## Ra$_{2}$Ba$_{2}$AcIn$_{2}$SnO$_{10}$ (P4/mmm, No. 123), NSP calculation
DFT-r2SCAN results
formation energy per atom: -2.5 eV/atom

## Cu2PtAl (I-4m2)
r²SCAN+rVV10 results
incompressibility: 190 GPa